* clean copper (111) surface, reaction RuO4 → RuO3* + O* at a full inhibitor layer of butylphosphonic acid (bound by BuPO3H2 → PC4H10O3* + ½ H2; 5.4 per nm²), 1.48 nm² supercell, gas pressure 10 Pa: transition-state theory on rev-vdW-DF2//r2SCAN+rVV10 (remark: not checked against measurements; a higher saddle may lie on the way; from a constrained structure, not a true saddle; the adsorbed precursor is ionized, so this holds only at about one per cell; the inhibitors move aside, over an unknown barrier; the product can fall back, so it assumes a further step that takes 1 s; with estimated vibrations) log10 of the net rate per site in s⁻¹, ignoring competing reactions (150 °C) -31.9, log10 of the net rate per site in s⁻¹, ignoring competing reactions (250 °C) -28.1, log10 of the net rate per site in s⁻¹, ignoring competing reactions (350 °C) -25.6
* amorphous Si3N4 surface with 4.3 NH2 nm⁻² and 4.3 NH nm⁻², reaction [C2H3O2]* + Ru(dmpd)2 → dmpd* + [C2H3O2]Ru(dmpd) (Ru(dmpd)2 = bis(2,4-dimethylpentadienyl)ruthenium) at a full inhibitor layer of acetic acid (bound by AcOH + NH2* → C2H3O2* + NH3; 4.3 per nm²), less one molecule per cell,, 1.16 nm² supercell, gas pressure 10 Pa: transition-state theory on optB88-vdW//r2SCAN+rVV10 (remark: not checked against measurements; from a constrained structure, not a true saddle; its edge-sharing tetrahedra may be unusually reactive; one patch of a glass that a learned potential made; the final products' energy is unknown; the slab has a lower form; with estimated vibrations) log10 of the net rate per site in s⁻¹, ignoring competing reactions (150 °C) -43.1, log10 of the net rate per site in s⁻¹, ignoring competing reactions (250 °C) -35.3, log10 of the net rate per site in s⁻¹, ignoring competing reactions (350 °C) -29.9
* bare Ru(0001), reaction Hf(OtBu)4 → Hf(OtBu)3* + OtBu* (Hf(OtBu)4 = tetrakis(tert-butoxo)hafnium) at a full inhibitor layer of ethanol (bound by EtOH → C2H5O* + ½ H2; 5.7 per nm²), less one molecule per cell,, 1.57 nm² cell, gas at 10 Pa: transition-state theory on r2SCAN+rVV10 (remark: not checked against measurements; from a constrained structure, not a true saddle; the final products' energy is unknown; the inhibitors move aside, over an unknown barrier; with estimated vibrations) log10 of the net rate per site in s⁻¹, ignoring competing reactions (150 °C) -32.6, log10 of the net rate per site in s⁻¹, ignoring competing reactions (250 °C) -27.4, log10 of the net rate per site in s⁻¹, ignoring competing reactions (350 °C) -23.8
* clean tungsten (110) surface, reaction Mo(CO)6 → Mo(CO)5* + CO* at a full inhibitor layer of 2,2,6,6-tetramethyl-3,5-heptanedione (enol) (bound by Hthd → C11H19O2* + ½ H2; 1.3 per nm²), less one molecule per cell,, 1.48 nm² supercell, gas pressure 10 Pa: transition-state theory on r2SCAN+rVV10 (remark: not checked against measurements; an upper limit; with estimated vibrations) log10 of the net rate per site in s⁻¹, ignoring competing reactions (150 °C) 4.2, log10 of the net rate per site in s⁻¹, ignoring competing reactions (250 °C) 4.2, log10 of the net rate per site in s⁻¹, ignoring competing reactions (350 °C) 4.1
* non-crystalline SiO2 with 4.1 surface OH groups per square nanometer, reaction [C4H12NSi]* + Ru(cymene)(chd) → [C4H12NSi]Ru(cymene)* + chd (Ru(cymene)(chd) = (1,3-cyclohexadiene)(p-cymene)ruthenium) at a full inhibitor layer of bis(dimethylamino)dimethylsilane (bound by SiMe2(NMe2)2 + H* → SiC4H12N* + C2H7N; 2.1 per nm²), less one molecule per cell,, 1.45 nm² supercell, gas pressure 10 Pa: transition-state theory on r2SCAN+rVV10 (remark: not checked against measurements; from a constrained structure, not a true saddle; one patch of a glass that a learned potential made; other bonds change too; the reference layer relaxed to a lower form; the separated products may be too high; the slab has a lower form; the true top may be higher; with estimated vibrations) log10 of the net rate per site in s⁻¹, ignoring competing reactions (150 °C) -25.4, log10 of the net rate per site in s⁻¹, ignoring competing reactions (250 °C) -21.2, log10 of the net rate per site in s⁻¹, ignoring competing reactions (350 °C) -18.3
* non-crystalline Al2O3 with 7.2 surface OH groups per square nanometer, reaction O-H* + SiMe3Cl → O-SiMe3* + HCl (SiMe3Cl = chlorotrimethylsilane), 1.11 nm² supercell, gas pressure 10 Pa: transition-state theory on HSE06-D3(BJ)//r2SCAN+rVV10 (remark: r2SCAN+rVV10 missed its lab check on sticking probabilities; a lower path may exist; one patch of a glass that a learned potential made; other bonds change too; the slab has a lower form) log10 of the net rate per site in s⁻¹, ignoring competing reactions (150 °C) 1.9, log10 of the net rate per site in s⁻¹, ignoring competing reactions (250 °C) 1.2, log10 of the net rate per site in s⁻¹, ignoring competing reactions (350 °C) 0.8, log10 of the net rate per site in s⁻¹, ignoring competing reactions (450 °C) 0.5
* bare (100) face of TiN, reaction Mo(NtBu)2(NMe2)2 → Mo(NtBu)2(NMe2)* + NMe2* (Mo(NtBu)2(NMe2)2 = bis(tert-butylimido)bis(dimethylamido)molybdenum) at a full inhibitor layer of ethanol (bound by EtOH → C2H5O* + ½ H2; 6.7 per nm²), less one molecule per cell,, 1.78 nm² supercell, gas pressure 10 Pa: transition-state theory on r2SCAN+rVV10 (remark: not checked against measurements; a product has no bond to the surface, and might desorb; the product can fall back, so it assumes a further step that takes 1 s; with estimated vibrations) log10 of the net rate per site in s⁻¹, ignoring competing reactions (150 °C) -23.4, log10 of the net rate per site in s⁻¹, ignoring competing reactions (250 °C) -22.6, log10 of the net rate per site in s⁻¹, ignoring competing reactions (350 °C) -22.0
* Si(100) (2×1) reconstructed surface with every dimer atom capped by one H, reaction Si-H* + MoO2Cl2 → Si-MoO2Cl* + HCl at a full inhibitor layer of butylphosphonic acid (bound by BuPO3H2 + H* → PC4H10O3* + H2; 5.1 per nm²), less one molecule per cell,, 1.18 nm² supercell, gas pressure 10 Pa: transition-state theory on optB88-vdW//r2SCAN+rVV10 (remark: not checked against measurements; a higher saddle may lie on the way; from a constrained structure, not a true saddle; the separated products may be too high; the true top may be higher; with estimated vibrations) log10 of the net rate per site in s⁻¹, ignoring competing reactions (250 °C) -19.8, log10 of the net rate per site in s⁻¹, ignoring competing reactions (400 °C) -15.3, log10 of the net rate per site in s⁻¹, ignoring competing reactions (550 °C) -12.4
* clean molybdenum (110) surface, reaction MoO2Cl2 → MoO2Cl* + Cl* at a full inhibitor layer of aniline (bound by aniline → C6H6N* + ½ H2; 2.6 per nm²), less one molecule per cell,, 1.54 nm² supercell, gas pressure 10 Pa: transition-state theory on r2SCAN+rVV10 (remark: not checked against measurements; the product can fall back, so it assumes a further step that takes 1 s; with estimated vibrations) log10 of the net rate per site in s⁻¹, ignoring competing reactions (250 °C) -0.4, log10 of the net rate per site in s⁻¹, ignoring competing reactions (400 °C) -0.3, log10 of the net rate per site in s⁻¹, ignoring competing reactions (550 °C) -0.3
* non-crystalline HfO2 with 6.7 surface OH groups per square nanometer, reaction O-H* + SiH3Me → O-SiH2Me* + H2 (SiH3Me = methylsilane), 1.19 nm² supercell, gas pressure 10 Pa: transition-state theory on HSE06-D3(BJ)//r2SCAN+rVV10 (remark: r2SCAN+rVV10 missed its lab check on sticking probabilities; one patch of a glass that a learned potential made; other bonds change too) log10 of the net rate per site in s⁻¹, ignoring competing reactions (150 °C) -1.4, log10 of the net rate per site in s⁻¹, ignoring competing reactions (250 °C) -1.2, log10 of the net rate per site in s⁻¹, ignoring competing reactions (350 °C) -1.0, log10 of the net rate per site in s⁻¹, ignoring competing reactions (450 °C) -0.9
* m-ZrO2(-111) hydroxylated with 4.5 bridging OH nm⁻², reaction O-H* + HfCl4 → O-HfCl3* + HCl, 1.33 nm² supercell, gas pressure 10 Pa: transition-state theory on optB88-vdW//r2SCAN+rVV10 (remark: r2SCAN+rVV10 missed its lab check on sticking probabilities; a higher saddle may lie on the way; an unconfirmed saddle; includes a rearrangement of the surface; the saddle covers only part of the step; the saddle may be that of another motion; with estimated vibrations) log10 of the net rate per site in s⁻¹, ignoring competing reactions (150 °C) -0.1, log10 of the net rate per site in s⁻¹, ignoring competing reactions (250 °C) 2.8, log10 of the net rate per site in s⁻¹, ignoring competing reactions (350 °C) 4.0, log10 of the net rate per site in s⁻¹, ignoring competing reactions (450 °C) 4.0